Relaxed structures from a DFT study of Cr on Ga's site at the threading edge (a-type) dislocation in GaN (P63mc)

They can include metastable forms and reference structures, such as a clean host or a free molecule. Learned potentials proposed many of the starting structures, and made any amorphous part.

The defect in the dipole's cell (CrGa339N340, charge -2, net moment 3 μB), relaxed in r2SCAN:
680
Lattice="27.1075 0 -0.0001 1.6682 27.6389 -0.0003 0 0 10.3674" pbc="T T T"
Ga 19.431 0.16 0.001
Ga 16.052 0.324 0.004
Ga 26.188 0.338 -0.001
Ga 2.497 0.532 0.001
Ga 12.649 0.541 0.004
Ga 5.898 0.695 0.002
Ga 9.262 0.703 0.003
Ga 17.811 2.943 0.001
Ga 21.118 2.883 0
Ga 0.701 3.079 0
Ga 14.456 3.102 0.001
Ga 4.122 3.281 0.001
Ga 11.047 3.316 0.001
Ga 7.588 3.467 0.003
Ga 19.515 5.638 0
Ga 22.76 5.624 -0.001
Ga 21.16 8.385 0.001
Ga 24.291 8.405 0.001
Ga 18.04 8.451 0.002
Ga 27.401 8.514 0.001
Ga 14.959 8.591 0.002
Ga 3.332 8.719 0.002
Ga 11.952 8.797 0
Ga 19.648 11.205 0
Ga 22.711 11.167 0
Ga 25.768 11.247 -0.001
Ga 16.62 11.349 0.001
Ga 1.671 11.443 -0.001
Ga 13.628 11.545 0
Ga 15.208 14.308 -0.001
Ga 12.226 14.521 0.001
Ga 6.113 14.614 -0.001
Ga 9.184 14.639 0
Ga 13.786 17.257 0.001
Ga 7.648 17.409 0.001
Ga 10.734 17.38 0.003
Ga 15.423 19.991 0
Ga 12.332 20.116 0.003
Ga 6.065 20.15 -0.001
Ga 9.204 20.172 0.002
Ga 20.676 22.161 0.029
Ga 24.924 22.461 0.025
Ga 17.302 22.645 0.001
Ga 14.063 22.808 0.001
Ga 7.603 22.909 0
Ga 10.835 22.899 0.001
Ga 19.325 25.144 0.004
Ga 15.903 25.417 0.001
Ga 9.237 25.637 0.001
Ga 12.551 25.578 0.001
N 24.294 8.406 1.95
N 27.407 8.52 1.949
N 3.339 8.737 1.943
N 11.938 8.82 1.939
N 6.168 9.145 1.898
N 9.123 9.203 1.89
N 19.65 11.211 1.942
N 22.711 11.168 1.94
N 25.766 11.249 1.939
N 16.625 11.367 1.945
N 1.662 11.46 1.94
N 13.633 11.567 1.942
N 4.595 11.773 1.928
N 10.698 11.839 1.927
N 7.639 11.927 1.923
N 21.194 13.95 1.928
N 24.227 13.966 1.925
N 18.203 14.128 1.938
N 27.21 14.186 1.933
N 15.217 14.33 1.942
N 3.068 14.461 1.934
N 12.237 14.541 1.939
N 6.105 14.628 1.935
N 9.188 14.653 1.936
N 22.721 16.639 1.884
N 19.776 16.877 1.928
N 25.671 16.894 1.92
N 16.795 17.093 1.938
N 1.528 17.174 1.931
N 4.564 17.347 1.938
N 13.791 17.274 1.942
N 7.648 17.417 1.942
N 10.737 17.391 1.944
N 24.109 19.572 1.903
N 18.47 19.837 1.925
N 27.013 19.879 1.911
N 15.428 19.999 1.943
N 2.957 20.054 1.935
N 12.334 20.12 1.948
N 6.07 20.152 1.944
N 9.206 20.174 1.948
N 28.178 22.663 1.947
N 22.781 0.149 1.967
N 19.433 0.155 1.971
N 16.037 0.32 1.969
N 26.189 0.305 1.963
N 2.497 0.499 1.964
N 12.643 0.517 1.969
N 5.897 0.675 1.971
N 9.257 0.686 1.973
N 17.809 2.931 1.967
N 21.12 2.873 1.964
N 24.436 2.91 1.963
N 0.703 3.05 1.964
N 14.448 3.086 1.967
N 4.122 3.248 1.97
N 11.043 3.288 1.972
N 7.585 3.459 1.984
N 19.513 5.633 1.961
N 22.762 5.616 1.96
N 16.251 5.727 1.963
N 26.034 5.68 1.961
N 2.253 5.833 1.966
N 12.938 5.897 1.967
N 5.67 6.104 1.978
N 9.524 6.173 1.977
N 21.16 8.387 1.951
N 18.037 8.458 1.952
N 14.951 8.608 1.951
N 21.454 19.655 1.977
N 20.664 22.416 1.985
N 24.809 22.396 1.968
N 17.328 22.634 1.961
N 4.352 22.821 1.951
N 14.07 22.798 1.958
N 7.602 22.898 1.955
N 10.835 22.89 1.957
N 22.764 24.994 1.974
N 19.28 25.196 1.968
N 26.247 25.19 1.959
N 2.557 25.403 1.956
N 15.887 25.398 1.964
N 5.917 25.562 1.96
N 9.235 25.62 1.963
N 12.544 25.561 1.964
Cr 23.026 21.144 2.431
Ga 22.725 18.418 2.539
Ga 19.909 18.744 2.546
Ga 18.978 21.644 2.54
Ga 19.455 2.002 2.593
Ga 22.778 1.996 2.591
Ga 26.148 2.138 2.593
Ga 16.097 2.152 2.595
Ga 2.448 2.332 2.597
Ga 12.708 2.353 2.598
Ga 5.883 2.527 2.601
Ga 9.289 2.542 2.601
Ga 21.132 4.714 2.594
Ga 17.861 4.772 2.594
Ga 24.408 4.75 2.593
Ga 0.621 4.881 2.595
Ga 14.554 4.919 2.595
Ga 4.013 5.078 2.601
Ga 11.168 5.123 2.6
Ga 7.572 5.317 2.639
Ga 19.577 7.475 2.596
Ga 22.733 7.457 2.595
Ga 25.887 7.518 2.595
Ga 16.442 7.567 2.596
Ga 1.903 7.655 2.598
Ga 13.351 7.719 2.597
Ga 4.936 7.868 2.6
Ga 10.351 7.926 2.596
Ga 21.17 10.226 2.593
Ga 24.26 10.243 2.593
Ga 18.095 10.299 2.595
Ga 27.329 10.359 2.594
Ga 15.064 10.454 2.595
Ga 3.232 10.577 2.593
Ga 12.07 10.66 2.592
Ga 6.152 10.941 2.593
Ga 9.151 10.986 2.591
Ga 19.656 13.045 2.589
Ga 22.714 12.998 2.586
Ga 25.771 13.08 2.587
Ga 16.654 13.216 2.59
Ga 1.661 13.302 2.588
Ga 13.665 13.414 2.591
Ga 4.626 13.589 2.592
Ga 10.688 13.649 2.594
Ga 7.652 13.726 2.594
Ga 21.193 15.771 2.578
Ga 24.249 15.783 2.573
Ga 18.229 15.98 2.579
Ga 27.224 16.026 2.581
Ga 15.246 16.18 2.589
Ga 3.086 16.292 2.588
Ga 6.12 16.448 2.593
Ga 12.239 16.37 2.594
Ga 9.188 16.472 2.594
Ga 25.633 18.73 2.573
Ga 16.914 18.945 2.582
Ga 1.469 19.016 2.578
Ga 13.856 19.112 2.59
Ga 4.531 19.178 2.588
Ga 7.642 19.246 2.592
Ga 10.76 19.222 2.593
Ga 26.553 21.671 2.559
Ga 15.667 21.826 2.58
Ga 2.746 21.875 2.577
Ga 5.994 21.982 2.586
Ga 9.218 22.006 2.59
Ga 12.435 21.952 2.59
Ga 20.952 24.172 2.568
Ga 24.547 24.208 2.576
Ga 17.541 24.448 2.583
Ga 28.001 24.479 2.577
Ga 14.185 24.628 2.589
Ga 4.268 24.65 2.585
Ga 7.587 24.733 2.59
Ga 10.879 24.725 2.591
Ga 22.768 26.86 2.587
Ga 19.366 27.016 2.586
Ga 26.18 27.02 2.587
Ga 2.494 27.229 2.589
Ga 15.97 27.225 2.594
Ga 5.894 27.4 2.592
Ga 12.589 27.401 2.594
Ga 9.247 27.464 2.594
Ga 7.662 8.439 2.722
N 23.39 21.251 4.377
N 19.58 7.472 4.543
N 22.733 7.457 4.543
N 25.884 7.517 4.541
N 1.89 7.648 4.537
N 16.45 7.56 4.542
N 13.373 7.705 4.536
N 4.908 7.845 4.529
N 10.391 7.898 4.524
N 7.67 8.149 4.516
N 21.169 10.21 4.536
N 24.266 10.229 4.535
N 18.088 10.279 4.537
N 27.34 10.34 4.534
N 15.055 10.429 4.537
N 3.246 10.556 4.532
N 12.063 10.637 4.532
N 6.171 10.895 4.512
N 9.14 10.945 4.508
N 19.643 13.014 4.527
N 22.718 12.973 4.525
N 25.79 13.054 4.525
N 16.631 13.179 4.532
N 1.685 13.276 4.529
N 13.645 13.386 4.534
N 4.647 13.562 4.525
N 10.673 13.623 4.526
N 7.655 13.703 4.522
N 21.184 15.727 4.512
N 24.266 15.747 4.505
N 18.187 15.92 4.518
N 27.245 15.995 4.519
N 15.221 16.147 4.533
N 3.105 16.267 4.527
N 12.222 16.347 4.534
N 6.128 16.43 4.53
N 9.183 16.455 4.532
N 22.732 18.365 4.459
N 19.79 18.625 4.48
N 25.64 18.687 4.497
N 16.875 18.909 4.528
N 1.478 18.991 4.523
N 13.837 19.092 4.537
N 4.537 19.165 4.533
N 7.642 19.237 4.538
N 10.752 19.21 4.539
N 18.888 21.614 4.523
N 26.614 21.68 4.523
N 15.645 21.823 4.543
N 2.761 21.881 4.537
N 5.997 21.987 4.543
N 9.216 22.01 4.547
N 12.428 21.954 4.548
N 24.563 24.296 4.548
N 28.01 24.52 4.544
N 4.273 24.676 4.548
N 19.453 2.035 4.559
N 22.783 2.029 4.557
N 16.094 2.188 4.558
N 26.153 2.175 4.555
N 2.452 2.369 4.559
N 12.704 2.386 4.563
N 5.886 2.553 4.57
N 9.286 2.566 4.571
N 21.134 4.731 4.552
N 17.863 4.79 4.554
N 24.41 4.77 4.552
N 0.62 4.907 4.553
N 14.559 4.94 4.555
N 4.012 5.108 4.563
N 11.172 5.148 4.564
N 7.579 5.329 4.596
N 20.966 24.264 4.557
N 17.533 24.485 4.556
N 10.876 24.742 4.553
N 14.178 24.65 4.554
N 7.589 24.751 4.552
N 22.769 26.906 4.565
N 19.364 27.07 4.557
N 26.19 27.07 4.554
N 2.501 27.271 4.553
N 15.964 27.263 4.559
N 5.899 27.431 4.557
N 12.584 27.428 4.561
N 9.247 27.487 4.56
Ga 24.044 19.591 5.08
Ga 24.785 22.407 5.061
Ga 19.432 0.175 5.185
Ga 22.779 0.168 5.181
Ga 16.041 0.344 5.19
Ga 26.184 0.333 5.181
Ga 2.494 0.529 5.184
Ga 12.648 0.541 5.188
Ga 5.897 0.694 5.185
Ga 9.262 0.702 5.187
Ga 17.809 2.947 5.185
Ga 21.12 2.887 5.184
Ga 24.435 2.929 5.183
Ga 0.7 3.077 5.183
Ga 14.453 3.108 5.186
Ga 4.122 3.279 5.185
Ga 11.046 3.316 5.185
Ga 7.588 3.466 5.186
Ga 19.515 5.639 5.183
Ga 22.761 5.624 5.183
Ga 16.257 5.734 5.182
Ga 26.028 5.691 5.181
Ga 2.245 5.846 5.178
Ga 12.948 5.904 5.176
Ga 5.672 6.126 5.175
Ga 9.522 6.203 5.172
Ga 18.039 8.449 5.185
Ga 21.16 8.383 5.185
Ga 24.292 8.402 5.185
Ga 27.403 8.511 5.186
Ga 14.958 8.591 5.185
Ga 3.332 8.719 5.186
Ga 11.951 8.798 5.184
Ga 6.204 9.09 5.168
Ga 9.101 9.149 5.162
Ga 19.646 11.199 5.185
Ga 22.712 11.16 5.184
Ga 25.773 11.239 5.184
Ga 16.618 11.348 5.184
Ga 1.672 11.443 5.182
Ga 13.628 11.546 5.183
Ga 4.616 11.748 5.179
Ga 10.684 11.813 5.18
Ga 7.643 11.904 5.179
Ga 21.189 13.936 5.181
Ga 24.234 13.956 5.18
Ga 18.188 14.1 5.181
Ga 27.222 14.172 5.176
Ga 15.207 14.309 5.182
Ga 3.084 14.442 5.18
Ga 12.226 14.522 5.185
Ga 6.113 14.615 5.183
Ga 9.184 14.639 5.184
Ga 22.724 16.63 5.188
Ga 19.742 16.813 5.177
Ga 25.669 16.884 5.164
Ga 16.789 17.072 5.18
Ga 1.529 17.159 5.174
Ga 4.566 17.336 5.182
Ga 13.786 17.258 5.185
Ga 7.648 17.41 5.185
Ga 10.734 17.381 5.186
Ga 18.47 19.803 5.188
Ga 26.977 19.868 5.165
Ga 2.939 20.048 5.176
Ga 15.433 19.987 5.185
Ga 12.337 20.114 5.186
Ga 6.063 20.15 5.183
Ga 9.205 20.172 5.186
Ga 17.326 22.641 5.184
Ga 28.163 22.678 5.154
Ga 4.344 22.834 5.175
Ga 14.082 22.805 5.183
Ga 7.601 22.908 5.182
Ga 10.841 22.897 5.184
Ga 22.763 25.015 5.192
Ga 19.286 25.234 5.206
Ga 26.231 25.215 5.175
Ga 2.546 25.429 5.177
Ga 15.901 25.416 5.188
Ga 5.915 25.582 5.181
Ga 9.237 25.635 5.184
Ga 12.552 25.576 5.185
Ga 21.342 19.303 5.279
Ga 20.435 22.542 5.279
N 24.106 19.538 7.016
N 24.933 22.464 7.047
N 26.193 0.309 7.145
N 2.499 0.502 7.147
N 21.12 2.873 7.148
N 24.436 2.91 7.148
N 0.704 3.051 7.148
N 19.513 5.633 7.144
N 22.762 5.616 7.143
N 16.251 5.727 7.147
N 26.034 5.68 7.145
N 2.253 5.834 7.149
N 21.16 8.387 7.135
N 24.294 8.407 7.134
N 18.037 8.457 7.135
N 27.407 8.521 7.133
N 14.95 8.606 7.134
N 3.338 8.737 7.126
N 11.938 8.82 7.123
N 6.168 9.145 7.081
N 9.123 9.203 7.074
N 19.651 11.211 7.126
N 22.711 11.17 7.124
N 25.764 11.252 7.124
N 16.623 11.362 7.128
N 1.662 11.459 7.123
N 13.631 11.565 7.126
N 4.594 11.773 7.111
N 10.697 11.838 7.11
N 7.638 11.927 7.106
N 21.194 13.954 7.112
N 24.222 13.975 7.112
N 18.195 14.114 7.12
N 27.211 14.182 7.115
N 15.213 14.325 7.125
N 3.067 14.46 7.118
N 12.235 14.54 7.122
N 6.104 14.628 7.119
N 9.186 14.652 7.12
N 22.715 16.678 7.102
N 19.743 16.843 7.106
N 25.673 16.881 7.095
N 16.783 17.083 7.12
N 1.526 17.172 7.115
N 4.563 17.346 7.122
N 13.784 17.272 7.126
N 7.646 17.417 7.126
N 10.734 17.391 7.127
N 21.318 19.557 7.077
N 18.422 19.824 7.112
N 27.012 19.879 7.105
N 15.405 20 7.125
N 2.957 20.054 7.118
N 12.324 20.121 7.131
N 6.069 20.152 7.128
N 9.202 20.174 7.131
N 20.48 22.468 7.105
N 17.287 22.636 7.127
N 28.219 22.681 7.112
N 4.363 22.825 7.13
N 14.056 22.801 7.136
N 7.603 22.9 7.137
N 10.831 22.891 7.138
N 26.261 25.202 7.141
N 2.564 25.409 7.138
N 15.882 25.401 7.147
N 5.92 25.565 7.143
N 9.234 25.621 7.147
N 12.542 25.563 7.147
N 22.781 0.147 7.151
N 19.433 0.154 7.154
N 16.035 0.325 7.154
N 12.641 0.519 7.152
N 5.897 0.676 7.154
N 9.257 0.687 7.156
N 17.809 2.931 7.15
N 14.448 3.087 7.151
N 4.123 3.249 7.153
N 11.042 3.288 7.155
N 7.585 3.459 7.168
N 12.937 5.897 7.151
N 5.67 6.105 7.162
N 9.524 6.173 7.16
N 22.772 24.979 7.165
N 19.271 25.211 7.165
Ga 25.636 18.701 7.745
Ga 26.672 21.692 7.747
Ga 19.456 2.001 7.779
Ga 22.777 1.996 7.776
Ga 26.149 2.141 7.777
Ga 16.096 2.155 7.782
Ga 2.449 2.334 7.78
Ga 12.707 2.354 7.783
Ga 5.883 2.528 7.785
Ga 9.289 2.542 7.785
Ga 21.132 4.713 7.778
Ga 17.862 4.771 7.778
Ga 24.408 4.75 7.777
Ga 0.622 4.883 7.779
Ga 14.554 4.92 7.779
Ga 4.013 5.079 7.785
Ga 11.168 5.123 7.784
Ga 7.572 5.318 7.823
Ga 19.577 7.475 7.78
Ga 22.733 7.457 7.779
Ga 25.887 7.518 7.779
Ga 16.442 7.566 7.78
Ga 1.903 7.656 7.781
Ga 13.351 7.718 7.781
Ga 4.936 7.868 7.783
Ga 10.351 7.926 7.78
Ga 21.17 10.226 7.778
Ga 24.26 10.245 7.778
Ga 18.095 10.299 7.779
Ga 27.327 10.36 7.778
Ga 15.062 10.451 7.779
Ga 3.231 10.577 7.776
Ga 12.069 10.659 7.776
Ga 6.152 10.941 7.777
Ga 9.151 10.986 7.775
Ga 19.656 13.046 7.775
Ga 22.712 13.001 7.773
Ga 25.767 13.085 7.773
Ga 16.648 13.208 7.776
Ga 1.661 13.3 7.772
Ga 13.662 13.411 7.775
Ga 4.625 13.589 7.776
Ga 10.686 13.648 7.778
Ga 7.651 13.726 7.777
Ga 21.185 15.778 7.767
Ga 24.239 15.795 7.77
Ga 18.207 15.958 7.776
Ga 27.225 16.018 7.765
Ga 15.235 16.174 7.774
Ga 3.086 16.291 7.772
Ga 6.119 16.448 7.776
Ga 12.234 16.368 7.778
Ga 9.186 16.471 7.778
Ga 22.681 18.495 7.763
Ga 19.825 18.699 7.787
Ga 16.874 18.933 7.773
Ga 1.475 19.011 7.765
Ga 13.841 19.11 7.777
Ga 4.533 19.177 7.772
Ga 7.64 19.246 7.775
Ga 10.754 19.221 7.777
Ga 23.765 21.191 7.848
Ga 18.888 21.622 7.778
Ga 15.641 21.827 7.771
Ga 2.773 21.878 7.761
Ga 5.999 21.982 7.769
Ga 9.217 22.007 7.773
Ga 12.427 21.953 7.773
Ga 20.948 24.15 7.808
Ga 24.583 24.246 7.763
Ga 17.532 24.446 7.772
Ga 28.018 24.493 7.763
Ga 14.18 24.629 7.774
Ga 4.273 24.653 7.768
Ga 7.588 24.734 7.773
Ga 10.877 24.726 7.775
Ga 22.765 26.856 7.777
Ga 19.364 27.022 7.789
Ga 26.187 27.031 7.771
Ga 2.498 27.235 7.773
Ga 15.968 27.226 7.779
Ga 5.896 27.402 7.775
Ga 12.588 27.402 7.778
Ga 9.247 27.465 7.778
Ga 7.662 8.439 7.905
N 19.453 2.026 9.744
N 22.782 2.026 9.741
N 16.098 2.176 9.744
N 26.155 2.179 9.738
N 2.453 2.372 9.743
N 12.705 2.387 9.747
N 21.133 4.729 9.737
N 17.863 4.787 9.738
N 24.409 4.77 9.736
N 0.62 4.909 9.737
N 14.561 4.936 9.739
N 4.012 5.109 9.747
N 11.173 5.148 9.748
N 19.58 7.472 9.727
N 22.732 7.457 9.727
N 25.883 7.518 9.725
N 1.889 7.65 9.721
N 16.451 7.56 9.726
N 13.374 7.703 9.72
N 4.908 7.845 9.712
N 10.391 7.898 9.708
N 7.67 8.149 9.7
N 21.17 10.213 9.72
N 24.265 10.232 9.719
N 18.09 10.281 9.721
N 27.336 10.344 9.718
N 15.057 10.429 9.721
N 3.245 10.555 9.716
N 12.063 10.636 9.716
N 6.171 10.895 9.696
N 9.14 10.945 9.691
N 19.647 13.021 9.712
N 22.716 12.981 9.71
N 25.78 13.067 9.71
N 16.635 13.181 9.718
N 1.684 13.274 9.713
N 13.646 13.384 9.718
N 4.647 13.561 9.709
N 10.673 13.623 9.71
N 7.655 13.702 9.706
N 21.18 15.746 9.693
N 24.241 15.784 9.696
N 18.197 15.927 9.713
N 27.247 15.989 9.703
N 15.218 16.143 9.718
N 3.106 16.266 9.711
N 12.22 16.345 9.718
N 6.129 16.429 9.714
N 9.182 16.454 9.716
N 22.657 18.497 9.675
N 19.807 18.65 9.709
N 25.654 18.673 9.673
N 16.85 18.897 9.714
N 1.489 18.987 9.705
N 13.827 19.09 9.723
N 4.542 19.163 9.716
N 7.642 19.236 9.721
N 10.748 19.209 9.724
N 23.688 21.27 9.672
N 18.758 21.624 9.717
N 26.695 21.699 9.709
N 15.603 21.827 9.731
N 2.789 21.883 9.72
N 6.005 21.987 9.727
N 9.214 22.01 9.73
N 12.413 21.955 9.731
N 24.597 24.3 9.733
N 17.522 24.487 9.739
N 28.026 24.527 9.728
N 4.279 24.678 9.732
N 10.874 24.744 9.737
N 14.173 24.654 9.739
N 7.59 24.752 9.735
N 22.769 26.891 9.749
N 26.197 27.08 9.736
N 2.505 27.276 9.736
N 15.963 27.264 9.743
N 5.901 27.433 9.741
N 12.583 27.431 9.745
N 9.247 27.489 9.744
N 5.886 2.555 9.754
N 9.286 2.567 9.755
N 7.58 5.33 9.78
N 20.986 24.154 9.765
N 19.374 27.032 9.753
Ga 9.101 9.149 10.346
Ga 22.689 16.725 10.335
Ga 18.45 19.814 10.349
Ga 26.989 19.869 10.343
Ga 22.777 0.162 10.364
Ga 24.434 2.928 10.366
Ga 16.259 5.732 10.365
Ga 26.028 5.692 10.365
Ga 2.244 5.847 10.362
Ga 12.95 5.903 10.36
Ga 5.672 6.127 10.359
Ga 9.523 6.203 10.356
Ga 6.204 9.09 10.351
Ga 4.615 11.748 10.363
Ga 10.684 11.812 10.364
Ga 7.643 11.904 10.363
Ga 21.191 13.957 10.363
Ga 24.221 13.983 10.361
Ga 18.193 14.109 10.365
Ga 27.222 14.17 10.362
Ga 3.083 14.441 10.364
Ga 19.76 16.865 10.359
Ga 25.673 16.879 10.355
Ga 16.79 17.069 10.363
Ga 1.53 17.157 10.358
Ga 4.567 17.335 10.366
Ga 24.08 19.55 10.353
Ga 21.316 19.791 10.35
Ga 2.946 20.048 10.361
Ga 28.211 22.688 10.362
Ga 4.359 22.837 10.363
Ga 22.751 24.981 10.365
Ga 26.247 25.231 10.362
Ga 2.555 25.436 10.363
Ga 5.917 25.585 10.366
